Relaxed structures from a DFT study of Ti at the Σ11 (332)[1-10] symmetric tilt grain boundary in fcc Al

They can include metastable forms and reference structures, such as a clean host or a free molecule. Learned potentials proposed many of the starting structures, and made any amorphous part.

A periodic cell (Al203Ti), relaxed in r2SCAN with the first 30 atoms held:
204
Lattice="8.4739 0 0 0 13.2488 0 0 0 29.6866" pbc="T T T"
Al 0.706 9.904 0.593
Al 3.531 9.904 0.593
Al 6.355 9.904 0.593
Al 2.118 12.326 0.633
Al 4.943 12.326 0.633
Al 7.768 12.326 0.633
Al 0.706 1.39 1.273
Al 3.531 1.39 1.273
Al 6.355 1.39 1.273
Al 2.118 3.898 1.685
Al 4.943 3.898 1.685
Al 7.768 3.898 1.685
Al 0.706 6.35 1.852
Al 3.531 6.35 1.852
Al 6.355 6.35 1.852
Al 0.706 12.974 27.834
Al 3.531 12.974 27.834
Al 6.355 12.974 27.834
Al 2.118 10.523 28.001
Al 4.943 10.523 28.001
Al 7.768 10.523 28.001
Al 0.706 8.014 28.413
Al 3.531 8.014 28.413
Al 6.355 8.014 28.413
Al 0.706 3.279 29.094
Al 3.531 3.279 29.094
Al 6.355 3.279 29.094
Al 2.118 5.701 29.053
Al 4.943 5.701 29.053
Al 7.768 5.701 29.053
Al 2.124 8.663 2.566
Al 4.949 8.662 2.565
Al 7.775 8.663 2.565
Al 0.71 11.169 2.969
Al 3.535 11.171 2.968
Al 6.358 11.171 2.969
Al 2.122 0.27 3.39
Al 4.946 0.274 3.389
Al 7.771 0.269 3.392
Al 0.716 2.689 3.804
Al 3.538 2.687 3.801
Al 6.365 2.688 3.8
Al 2.13 5.127 4.165
Al 4.959 5.122 4.162
Al 7.787 5.126 4.165
Al 0.718 7.476 4.668
Al 3.543 7.48 4.654
Al 6.372 7.479 4.654
Al 2.131 9.909 5.081
Al 4.955 9.912 5.083
Al 7.777 9.907 5.082
Al 0.722 12.32 5.546
Al 3.547 12.319 5.54
Al 6.37 12.318 5.541
Al 2.133 1.49 5.933
Al 4.958 1.486 5.933
Al 7.785 1.488 5.934
Al 0.725 3.896 6.343
Al 3.552 3.887 6.33
Al 6.374 3.887 6.33
Al 2.146 6.28 6.792
Al 4.969 6.278 6.76
Al 7.791 6.279 6.791
Al 0.731 8.7 7.217
Al 3.555 8.698 7.205
Al 6.382 8.698 7.204
Al 2.144 11.117 7.655
Al 4.965 11.101 7.659
Al 7.787 11.114 7.658
Al 0.732 0.295 8.08
Al 3.556 0.276 8.081
Al 6.38 0.275 8.079
Al 2.153 2.674 8.512
Al 4.973 2.655 8.498
Al 7.796 2.675 8.509
Al 0.742 5.076 8.938
Al 3.575 5.063 8.893
Al 6.383 5.063 8.894
Al 2.138 7.468 9.342
Al 4.979 7.465 9.316
Al 7.815 7.468 9.341
Al 0.744 9.917 9.761
Al 3.565 9.881 9.779
Al 6.395 9.884 9.779
Al 2.156 12.349 10.195
Al 4.978 12.326 10.199
Al 7.801 12.348 10.195
Al 0.743 1.447 10.699
Al 3.566 1.441 10.693
Al 6.391 1.442 10.692
Al 2.149 3.894 11.047
Al 4.984 3.899 11.027
Al 7.812 3.895 11.047
Ti 0.746 6.264 11.471
Al 3.551 6.289 11.45
Al 6.416 6.287 11.456
Al 2.159 8.624 11.871
Al 4.984 8.629 11.901
Al 7.814 8.629 11.87
Al 0.748 11.144 12.259
Al 3.572 11.157 12.275
Al 6.397 11.156 12.274
Al 2.173 0.201 13.022
Al 4.994 0.224 13.003
Al 7.812 0.198 13.028
Al 0.752 2.654 13.163
Al 3.586 2.687 13.157
Al 6.399 2.688 13.158
Al 2.185 5.209 13.568
Al 4.985 5.208 13.583
Al 7.788 5.205 13.568
Al 0.752 7.506 14.109
Al 3.599 7.532 14.224
Al 6.381 7.53 14.227
Al 2.175 9.918 14.244
Al 7.806 9.919 14.244
Al 4.994 9.96 14.257
Al 2.165 3.33 15.424
Al 4.991 3.304 15.443
Al 7.818 3.329 15.426
Al 0.757 0.902 15.476
Al 3.582 0.896 15.469
Al 6.404 0.897 15.474
Al 2.163 11.827 16.094
Al 4.99 11.831 16.128
Al 7.818 11.829 16.094
Al 0.756 9.309 16.518
Al 3.574 9.32 16.53
Al 6.409 9.32 16.533
Al 2.158 6.833 16.591
Al 7.825 6.832 16.591
Al 4.99 6.87 16.695
Al 0.749 4.548 17.412
Al 3.574 4.551 17.404
Al 6.397 4.55 17.406
Al 2.163 2.038 17.8
Al 4.987 2.035 17.81
Al 7.813 2.038 17.801
Al 0.751 12.933 18.222
Al 3.571 12.935 18.229
Al 6.405 12.933 18.227
Al 2.156 10.516 18.637
Al 4.983 10.519 18.648
Al 7.81 10.516 18.638
Al 0.738 8.066 18.981
Al 3.561 8.077 18.998
Al 6.393 8.077 19
Al 2.155 5.727 19.485
Al 4.979 5.723 19.485
Al 7.801 5.726 19.485
Al 0.742 3.29 19.915
Al 3.569 3.289 19.914
Al 6.393 3.289 19.916
Al 2.154 0.882 20.374
Al 4.978 0.879 20.376
Al 7.802 0.881 20.375
Al 0.743 11.711 20.768
Al 3.566 11.711 20.77
Al 6.39 11.713 20.77
Al 2.148 9.303 21.174
Al 4.974 9.301 21.173
Al 7.8 9.304 21.176
Al 0.729 6.917 21.61
Al 3.555 6.913 21.609
Al 6.378 6.912 21.609
Al 2.143 4.5 22.029
Al 4.967 4.497 22.031
Al 7.792 4.5 22.029
Al 0.734 2.093 22.492
Al 3.56 2.092 22.494
Al 6.382 2.093 22.493
Al 2.146 12.923 22.914
Al 4.971 12.924 22.912
Al 7.794 12.924 22.914
Al 0.727 10.532 23.338
Al 3.551 10.53 23.338
Al 6.376 10.529 23.338
Al 2.136 8.123 23.747
Al 4.959 8.125 23.748
Al 7.783 8.124 23.748
Al 0.722 5.706 24.145
Al 3.545 5.706 24.146
Al 6.372 5.707 24.146
Al 2.131 3.299 24.61
Al 4.955 3.3 24.61
Al 7.78 3.299 24.61
Al 0.722 0.863 25.037
Al 3.546 0.864 25.036
Al 6.371 0.863 25.037
Al 2.136 11.757 25.52
Al 4.96 11.758 25.521
Al 7.784 11.757 25.52
Al 0.717 9.321 25.878
Al 3.542 9.321 25.88
Al 6.365 9.322 25.879
Al 2.123 6.904 26.293
Al 4.949 6.907 26.292
Al 7.773 6.905 26.294
Al 0.713 4.555 26.72
Al 3.537 4.555 26.72
Al 6.361 4.555 26.721
Al 2.125 2.043 27.123
Al 4.95 2.042 27.123
Al 7.773 2.042 27.124

A periodic cell (Al203Ti), relaxed in r2SCAN with the first 30 atoms held:
204
Lattice="8.4739 0 0 0 13.2488 0 0 0 29.6866" pbc="T T T"
Al 0.706 9.904 0.593
Al 3.531 9.904 0.593
Al 6.355 9.904 0.593
Al 2.118 12.326 0.633
Al 4.943 12.326 0.633
Al 7.768 12.326 0.633
Al 0.706 1.39 1.273
Al 3.531 1.39 1.273
Al 6.355 1.39 1.273
Al 2.118 3.898 1.685
Al 4.943 3.898 1.685
Al 7.768 3.898 1.685
Al 0.706 6.35 1.852
Al 3.531 6.35 1.852
Al 6.355 6.35 1.852
Al 0.706 12.974 27.834
Al 3.531 12.974 27.834
Al 6.355 12.974 27.834
Al 2.118 10.523 28.001
Al 4.943 10.523 28.001
Al 7.768 10.523 28.001
Al 0.706 8.014 28.413
Al 3.531 8.014 28.413
Al 6.355 8.014 28.413
Al 0.706 3.279 29.094
Al 3.531 3.279 29.094
Al 6.355 3.279 29.094
Al 2.118 5.701 29.053
Al 4.943 5.701 29.053
Al 7.768 5.701 29.053
Al 2.126 8.669 2.565
Al 4.949 8.67 2.569
Al 7.774 8.668 2.562
Al 0.709 11.179 2.97
Al 3.535 11.178 2.97
Al 6.358 11.18 2.969
Al 2.123 0.281 3.395
Al 4.947 0.28 3.394
Al 7.771 0.282 3.396
Al 0.714 2.699 3.805
Al 3.541 2.698 3.805
Al 6.363 2.697 3.807
Al 2.134 5.138 4.167
Al 4.958 5.139 4.161
Al 7.785 5.137 4.168
Al 0.721 7.499 4.653
Al 3.544 7.497 4.651
Al 6.369 7.498 4.65
Al 2.129 9.93 5.084
Al 4.955 9.929 5.085
Al 7.78 9.928 5.082
Al 0.721 12.34 5.544
Al 3.545 12.338 5.542
Al 6.37 12.338 5.544
Al 2.133 1.507 5.938
Al 4.957 1.508 5.935
Al 7.782 1.506 5.938
Al 0.722 3.915 6.349
Al 3.545 3.914 6.341
Al 6.374 3.915 6.34
Al 2.137 6.312 6.774
Al 4.966 6.306 6.773
Al 7.794 6.313 6.777
Al 0.731 8.72 7.219
Al 3.553 8.724 7.202
Al 6.382 8.723 7.202
Al 2.142 11.124 7.663
Al 4.966 11.129 7.664
Al 7.792 11.124 7.664
Al 0.732 0.295 8.083
Al 3.557 0.296 8.078
Al 6.378 0.295 8.078
Al 2.149 2.692 8.508
Al 4.973 2.688 8.498
Al 7.799 2.691 8.507
Al 0.739 5.102 8.917
Al 3.565 5.095 8.901
Al 6.389 5.094 8.902
Al 2.148 7.509 9.342
Al 4.977 7.508 9.301
Al 7.806 7.509 9.341
Al 0.742 9.924 9.802
Al 3.564 9.924 9.78
Al 6.394 9.925 9.779
Al 2.155 12.375 10.203
Al 4.977 12.36 10.206
Al 7.8 12.373 10.204
Al 0.741 1.495 10.677
Al 3.564 1.474 10.685
Al 6.388 1.474 10.682
Al 4.979 3.896 11.025
Al 2.158 3.927 11.054
Al 7.806 3.927 11.053
Al 3.584 6.301 11.442
Al 6.39 6.301 11.443
Al 0.751 6.32 11.53
Al 2.158 8.652 11.912
Al 4.988 8.651 11.872
Al 7.816 8.656 11.912
Al 0.749 11.222 12.283
Al 3.569 11.165 12.286
Al 6.402 11.167 12.289
Al 4.993 0.244 12.988
Al 2.173 0.28 12.974
Al 7.812 0.276 12.978
Al 0.756 2.715 13.154
Al 3.581 2.714 13.157
Al 6.403 2.712 13.157
Al 2.168 5.228 13.64
Al 4.987 5.206 13.563
Al 7.806 5.226 13.636
Al 3.572 7.532 14.183
Al 6.406 7.528 14.186
Ti 0.748 7.551 14.185
Al 7.823 9.936 14.249
Al 2.158 9.934 14.251
Al 4.988 9.937 14.257
Al 2.17 3.25 15.44
Al 4.993 3.281 15.429
Al 7.818 3.252 15.441
Al 0.759 0.849 15.463
Al 3.586 0.857 15.46
Al 6.405 0.857 15.458
Al 2.165 11.795 16.116
Al 4.993 11.815 16.133
Al 7.817 11.796 16.119
Al 0.753 9.258 16.496
Al 3.589 9.305 16.524
Al 6.387 9.306 16.526
Al 2.168 6.783 16.568
Al 7.809 6.791 16.579
Al 4.988 6.838 16.663
Al 0.75 4.477 17.417
Al 3.576 4.52 17.391
Al 6.396 4.521 17.389
Al 2.168 1.99 17.809
Al 4.99 1.998 17.8
Al 7.809 1.988 17.809
Al 0.752 12.895 18.229
Al 3.577 12.896 18.237
Al 6.401 12.894 18.239
Al 2.159 10.47 18.631
Al 7.806 10.472 18.63
Al 4.983 10.483 18.651
Al 0.738 8.035 18.977
Al 3.559 8.043 18.971
Al 6.394 8.044 18.974
Al 2.15 5.694 19.466
Al 4.978 5.697 19.472
Al 7.804 5.694 19.466
Al 0.743 3.256 19.911
Al 3.571 3.261 19.905
Al 6.391 3.259 19.906
Al 2.154 0.854 20.382
Al 4.978 0.855 20.383
Al 7.802 0.854 20.382
Al 0.74 11.684 20.77
Al 3.563 11.685 20.775
Al 6.392 11.684 20.776
Al 2.146 9.272 21.167
Al 4.971 9.275 21.172
Al 7.799 9.27 21.166
Al 0.728 6.886 21.596
Al 3.555 6.89 21.6
Al 6.378 6.89 21.601
Al 2.144 4.475 22.02
Al 4.968 4.474 22.022
Al 7.79 4.476 22.02
Al 0.735 2.071 22.495
Al 3.561 2.072 22.494
Al 6.383 2.071 22.491
Al 2.146 12.902 22.915
Al 4.971 12.903 22.914
Al 7.795 12.902 22.915
Al 0.727 10.508 23.338
Al 3.552 10.51 23.339
Al 6.372 10.51 23.34
Al 2.133 8.108 23.748
Al 4.96 8.104 23.745
Al 7.784 8.107 23.747
Al 0.723 5.694 24.141
Al 3.547 5.691 24.141
Al 6.372 5.691 24.141
Al 2.13 3.288 24.607
Al 4.957 3.287 24.609
Al 7.782 3.289 24.608
Al 0.721 0.854 25.039
Al 3.546 0.854 25.037
Al 6.37 0.852 25.039
Al 2.137 11.745 25.515
Al 4.961 11.744 25.518
Al 7.784 11.745 25.519
Al 0.717 9.312 25.88
Al 3.542 9.308 25.878
Al 6.364 9.309 25.88
Al 2.126 6.894 26.294
Al 4.948 6.892 26.293
Al 7.772 6.894 26.292
Al 0.713 4.547 26.719
Al 3.538 4.545 26.719
Al 6.362 4.543 26.716
Al 2.126 2.038 27.124
Al 4.95 2.039 27.122
Al 7.775 2.038 27.125

A periodic cell (Al203Ti), relaxed in r2SCAN with the first 30 atoms held:
204
Lattice="8.4739 0 0 0 13.2488 0 0 0 29.6866" pbc="T T T"
Al 0.706 9.904 0.593
Al 3.531 9.904 0.593
Al 6.355 9.904 0.593
Al 2.118 12.326 0.633
Al 4.943 12.326 0.633
Al 7.768 12.326 0.633
Al 0.706 1.39 1.273
Al 3.531 1.39 1.273
Al 6.355 1.39 1.273
Al 2.118 3.898 1.685
Al 4.943 3.898 1.685
Al 7.768 3.898 1.685
Al 0.706 6.35 1.852
Al 3.531 6.35 1.852
Al 6.355 6.35 1.852
Al 0.706 12.974 27.834
Al 3.531 12.974 27.834
Al 6.355 12.974 27.834
Al 2.118 10.523 28.001
Al 4.943 10.523 28.001
Al 7.768 10.523 28.001
Al 0.706 8.014 28.413
Al 3.531 8.014 28.413
Al 6.355 8.014 28.413
Al 0.706 3.279 29.094
Al 3.531 3.279 29.094
Al 6.355 3.279 29.094
Al 2.118 5.701 29.053
Al 4.943 5.701 29.053
Al 7.768 5.701 29.053
Al 2.125 8.667 2.564
Al 4.95 8.667 2.563
Al 7.772 8.666 2.566
Al 0.71 11.176 2.966
Al 3.539 11.178 2.965
Al 6.36 11.178 2.965
Al 2.123 0.279 3.393
Al 4.948 0.279 3.39
Al 7.771 0.279 3.392
Al 0.717 2.698 3.808
Al 3.542 2.697 3.803
Al 6.367 2.697 3.804
Al 2.136 5.132 4.165
Al 4.962 5.133 4.164
Al 7.787 5.132 4.163
Al 0.721 7.49 4.648
Al 3.547 7.491 4.646
Al 6.37 7.49 4.648
Al 2.13 9.926 5.077
Al 4.955 9.929 5.075
Al 7.779 9.926 5.079
Al 0.722 12.331 5.54
Al 3.545 12.33 5.537
Al 6.373 12.332 5.536
Al 2.131 1.502 5.936
Al 4.96 1.499 5.932
Al 7.787 1.501 5.935
Al 3.549 3.908 6.343
Al 6.378 3.908 6.343
Al 0.727 3.902 6.361
Al 2.147 6.294 6.771
Al 4.971 6.297 6.775
Al 7.794 6.293 6.772
Al 0.736 8.716 7.193
Al 3.561 8.716 7.19
Al 6.384 8.716 7.192
Al 2.144 11.123 7.654
Al 4.97 11.118 7.653
Al 7.797 11.122 7.656
Al 0.732 0.294 8.08
Al 3.561 0.281 8.066
Al 6.381 0.281 8.067
Al 2.151 2.677 8.522
Al 4.977 2.678 8.485
Al 7.802 2.676 8.523
Al 0.744 5.092 8.927
Al 3.566 5.089 8.914
Al 6.392 5.089 8.913
Al 2.154 7.518 9.299
Al 4.979 7.5 9.304
Al 7.803 7.516 9.299
Al 0.746 9.939 9.774
Al 3.571 9.919 9.775
Al 6.395 9.919 9.774
Al 4.981 12.335 10.197
Al 2.159 12.359 10.206
Al 7.808 12.361 10.205
Al 3.581 1.447 10.665
Al 6.382 1.445 10.666
Al 0.748 1.469 10.727
Al 4.988 3.868 11.042
Al 2.154 3.882 11.059
Al 7.82 3.881 11.06
Al 0.755 6.342 11.436
Al 3.577 6.297 11.447
Al 6.405 6.298 11.446
Al 4.989 8.649 11.876
Al 2.171 8.681 11.857
Al 7.806 8.678 11.857
Al 0.756 11.183 12.302
Al 3.577 11.186 12.298
Al 6.405 11.185 12.298
Al 2.161 0.279 13
Al 4.994 0.262 13.007
Al 7.82 0.273 13.007
Ti 0.751 2.745 13.206
Al 3.558 2.676 13.156
Al 6.424 2.677 13.158
Al 2.156 5.172 13.541
Al 7.831 5.174 13.539
Al 4.992 5.17 13.565
Al 0.76 7.497 14.164
Al 3.588 7.481 14.199
Al 6.409 7.482 14.195
Al 2.178 9.899 14.247
Al 4.999 9.913 14.247
Al 7.822 9.898 14.247
Al 0.759 0.899 15.442
Al 2.186 3.271 15.449
Al 4.994 3.252 15.435
Al 7.802 3.276 15.45
Al 3.598 0.847 15.51
Al 6.391 0.848 15.508
Al 2.159 11.819 16.094
Al 4.989 11.783 16.132
Al 7.822 11.822 16.089
Al 0.76 9.29 16.514
Al 3.581 9.287 16.519
Al 6.413 9.288 16.52
Al 2.169 6.825 16.654
Al 4.996 6.843 16.665
Al 7.824 6.826 16.653
Al 0.751 4.525 17.429
Al 3.58 4.53 17.385
Al 6.396 4.53 17.386
Al 2.161 2.003 17.805
Al 4.988 2.008 17.83
Al 7.813 2.003 17.805
Al 0.75 12.899 18.238
Al 3.572 12.903 18.241
Al 6.404 12.902 18.239
Al 2.157 10.49 18.636
Al 4.984 10.493 18.644
Al 7.808 10.49 18.637
Al 0.741 8.056 18.993
Al 3.565 8.058 18.997
Al 6.391 8.057 18.998
Al 2.16 5.704 19.482
Al 4.98 5.705 19.488
Al 7.799 5.705 19.48
Al 0.745 3.264 19.913
Al 3.569 3.272 19.909
Al 6.395 3.273 19.91
Al 2.15 0.863 20.383
Al 4.978 0.859 20.381
Al 7.803 0.862 20.384
Al 0.74 11.692 20.771
Al 3.563 11.692 20.773
Al 6.393 11.691 20.773
Al 2.149 9.287 21.174
Al 4.974 9.287 21.178
Al 7.797 9.288 21.176
Al 0.73 6.898 21.607
Al 3.555 6.899 21.611
Al 6.379 6.901 21.61
Al 2.142 4.482 22.027
Al 4.967 4.482 22.034
Al 7.792 4.482 22.026
Al 0.733 2.079 22.495
Al 3.557 2.08 22.493
Al 6.383 2.08 22.494
Al 2.144 12.91 22.914
Al 4.967 12.911 22.914
Al 7.792 12.911 22.914
Al 0.726 10.519 23.342
Al 3.552 10.519 23.343
Al 6.373 10.518 23.341
Al 2.135 8.112 23.751
Al 4.958 8.112 23.75
Al 7.783 8.113 23.752
Al 0.721 5.695 24.144
Al 3.547 5.696 24.146
Al 6.37 5.699 24.146
Al 2.13 3.291 24.61
Al 4.955 3.291 24.608
Al 7.779 3.292 24.611
Al 0.72 0.856 25.039
Al 3.545 0.858 25.037
Al 6.37 0.857 25.037
Al 2.135 11.747 25.523
Al 4.959 11.749 25.518
Al 7.783 11.748 25.521
Al 0.717 9.316 25.882
Al 3.542 9.313 25.881
Al 6.366 9.313 25.881
Al 2.123 6.899 26.293
Al 4.948 6.899 26.292
Al 7.773 6.899 26.294
Al 0.711 4.549 26.72
Al 3.537 4.548 26.717
Al 6.359 4.548 26.719
Al 2.126 2.04 27.125
Al 4.948 2.041 27.122
Al 7.773 2.043 27.122

A periodic cell (Al203Ti), relaxed in r2SCAN with the first 30 atoms held:
204
Lattice="8.4739 0 0 0 13.2488 0 0 0 29.6866" pbc="T T T"
Al 0.706 9.904 0.593
Al 3.531 9.904 0.593
Al 6.355 9.904 0.593
Al 2.118 12.326 0.633
Al 4.943 12.326 0.633
Al 7.768 12.326 0.633
Al 0.706 1.39 1.273
Al 3.531 1.39 1.273
Al 6.355 1.39 1.273
Al 2.118 3.898 1.685
Al 4.943 3.898 1.685
Al 7.768 3.898 1.685
Al 0.706 6.35 1.852
Al 3.531 6.35 1.852
Al 6.355 6.35 1.852
Al 0.706 12.974 27.834
Al 3.531 12.974 27.834
Al 6.355 12.974 27.834
Al 2.118 10.523 28.001
Al 4.943 10.523 28.001
Al 7.768 10.523 28.001
Al 0.706 8.014 28.413
Al 3.531 8.014 28.413
Al 6.355 8.014 28.413
Al 0.706 3.279 29.094
Al 3.531 3.279 29.094
Al 6.355 3.279 29.094
Al 2.118 5.701 29.053
Al 4.943 5.701 29.053
Al 7.768 5.701 29.053
Al 2.126 8.665 2.567
Al 4.95 8.662 2.563
Al 7.774 8.663 2.564
Al 0.711 11.165 2.97
Al 3.538 11.166 2.969
Al 6.361 11.172 2.966
Al 2.125 0.266 3.39
Al 4.945 0.267 3.388
Al 7.776 0.267 3.386
Al 0.721 2.686 3.803
Al 3.54 2.687 3.803
Al 6.368 2.683 3.799
Al 2.136 5.111 4.184
Al 4.96 5.119 4.168
Al 7.787 5.119 4.165
Al 3.547 7.468 4.649
Al 6.371 7.474 4.65
Al 0.722 7.467 4.65
Al 2.132 9.91 5.083
Al 4.957 9.908 5.077
Al 7.78 9.907 5.077
Al 0.724 12.313 5.539
Al 3.546 12.314 5.54
Al 6.372 12.309 5.537
Al 2.134 1.482 5.934
Al 4.964 1.475 5.921
Al 7.783 1.474 5.922
Al 6.378 3.88 6.325
Al 0.728 3.879 6.363
Al 3.554 3.881 6.365
Al 2.147 6.278 6.788
Al 4.971 6.275 6.776
Al 7.795 6.275 6.776
Al 0.731 8.702 7.192
Al 3.561 8.702 7.189
Al 6.383 8.689 7.194
Al 2.144 11.118 7.661
Al 4.971 11.1 7.661
Al 7.791 11.099 7.658
Al 0.731 0.274 8.081
Al 3.561 0.274 8.083
Al 6.381 0.253 8.067
Al 4.983 2.645 8.488
Al 7.793 2.646 8.488
Al 2.154 2.66 8.542
Al 0.754 5.048 8.937
Al 3.554 5.047 8.936
Al 6.394 5.038 8.912
Al 2.153 7.503 9.294
Al 4.975 7.464 9.308
Al 7.805 7.466 9.309
Al 0.737 9.898 9.76
Al 3.572 9.9 9.761
Al 6.394 9.88 9.772
Al 2.157 12.323 10.219
Al 4.982 12.329 10.204
Al 7.806 12.329 10.205
Al 0.751 1.437 10.699
Al 3.555 1.434 10.698
Al 6.393 1.449 10.657
Al 4.962 3.86 11.036
Al 7.828 3.856 11.036
Ti 2.161 3.842 11.075
Al 0.766 6.261 11.44
Al 3.557 6.26 11.44
Al 6.395 6.253 11.447
Al 2.161 8.625 11.855
Al 4.982 8.62 11.873
Al 7.813 8.619 11.87
Al 0.739 11.115 12.276
Al 3.587 11.117 12.273
Al 6.399 11.143 12.277
Al 4.986 0.207 12.999
Al 7.821 0.21 12.999
Al 2.166 0.113 13.095
Al 6.403 2.664 13.15
Al 0.758 2.655 13.165
Al 3.576 2.659 13.164
Al 2.155 5.153 13.564
Al 4.99 5.203 13.564
Al 7.801 5.203 13.565
Al 0.756 7.47 14.206
Al 3.573 7.47 14.204
Al 6.403 7.503 14.218
Al 2.169 9.888 14.236
Al 4.989 9.896 14.245
Al 7.819 9.896 14.243
Al 4.99 3.321 15.426
Al 7.814 3.321 15.423
Al 0.746 0.906 15.481
Al 3.584 0.906 15.479
Al 6.402 0.896 15.472
Al 2.167 3.321 15.467
Al 2.16 11.836 16.063
Al 4.986 11.823 16.089
Al 7.809 11.821 16.09
Al 0.756 9.327 16.525
Al 3.575 9.325 16.526
Al 6.403 9.32 16.526
Al 2.163 6.871 16.701
Al 4.986 6.867 16.679
Al 7.815 6.87 16.682
Al 0.739 4.555 17.417
Al 3.576 4.553 17.418
Al 6.395 4.556 17.403
Al 2.159 2.044 17.809
Al 4.988 2.047 17.807
Al 7.808 2.047 17.808
Al 0.746 12.94 18.212
Al 3.573 12.939 18.212
Al 6.395 12.938 18.216
Al 2.155 10.53 18.637
Al 4.979 10.528 18.639
Al 7.803 10.529 18.64
Al 0.735 8.091 19.001
Al 3.565 8.09 19.004
Al 6.385 8.091 19.006
Al 2.151 5.731 19.493
Al 4.978 5.732 19.492
Al 7.799 5.731 19.491
Al 0.741 3.292 19.918
Al 3.567 3.292 19.916
Al 6.391 3.292 19.921
Al 2.151 0.883 20.375
Al 4.978 0.882 20.373
Al 7.8 0.882 20.372
Al 0.739 11.716 20.768
Al 3.565 11.716 20.767
Al 6.388 11.718 20.769
Al 2.146 9.311 21.176
Al 4.971 9.312 21.18
Al 7.796 9.312 21.18
Al 0.727 6.921 21.611
Al 3.553 6.921 21.613
Al 6.378 6.921 21.616
Al 2.14 4.5 22.031
Al 4.963 4.501 22.034
Al 7.79 4.5 22.031
Al 0.732 2.095 22.494
Al 3.557 2.095 22.495
Al 6.381 2.095 22.493
Al 2.145 12.925 22.912
Al 4.969 12.926 22.91
Al 7.793 12.927 22.913
Al 0.726 10.537 23.339
Al 3.55 10.536 23.339
Al 6.375 10.536 23.34
Al 2.133 8.13 23.752
Al 4.959 8.13 23.752
Al 7.782 8.13 23.752
Al 0.72 5.712 24.146
Al 3.545 5.711 24.147
Al 6.369 5.711 24.146
Al 2.13 3.305 24.611
Al 4.954 3.303 24.609
Al 7.78 3.304 24.609
Al 0.72 0.867 25.037
Al 3.547 0.867 25.035
Al 6.37 0.868 25.036
Al 2.136 11.756 25.521
Al 4.961 11.757 25.52
Al 7.784 11.757 25.52
Al 0.716 9.326 25.881
Al 3.541 9.324 25.882
Al 6.365 9.324 25.879
Al 2.122 6.905 26.292
Al 4.947 6.906 26.293
Al 7.772 6.907 26.294
Al 0.711 4.555 26.72
Al 3.536 4.555 26.721
Al 6.362 4.555 26.718
Al 2.126 2.046 27.121
Al 4.95 2.045 27.122
Al 7.774 2.045 27.122
